Calculated properties

Ba4LaO5 (I4) | r2SCAN | net magnetic moment μ 0.0 μB per atom
HoPdGa (No. 62) | r2SCAN (remark: 4f moments left out) | net magnetic moment μ 0.0 μB per atom